Simulation summary

LuRhH6 (R-3m) by PET-OMat-S (machine-learned potential) → elastic stiffness coefficient c$_{44}$ 22.03 GPa, Poisson's ratio (Voigt–Reuss–Hill average) 0.258, polycrystalline P-wave velocity 4.226 km s⁻¹, polycrystalline transverse sound velocity 2.415 km s⁻¹, θ$_{D}$ from the mean sound velocity 401.4 K